DFT results

PET-MAD-S 1.6 (machine-learned potential) predicts that Al2SeS (Pmn21) has an energy of formation of -0.9 eV/atom. PW91 gives K2Al3Ga3 (R3m) an energy of formation of 0.2 eV/atom. DFT (PBE) predicts that TiCoCu2Al2 (Amm2) has an energy of formation of -0.3 eV/atom. DFT (PBE) gives La2Ni2I (P-6m2) an energy of formation of -0.7 eV/atom. MACE-MPA-0 (machine-learned potential) gives TiTaAl4 (Amm2) an energy of formation of -0.3 eV/atom. PET-OMat-S+D3(BJ) (machine-learned potential) predicts that Cu2HgSiTe4 (Ama2) has an energy of formation of 0.0 eV/atom. DFT (PBE) predicts that Pb2SbBr (P3m1) has an energy of formation of -0.4 eV/atom. DFT (PBEsol) predicts that NiReS4 (P2/m) has an energy of formation of -0.4 eV/atom.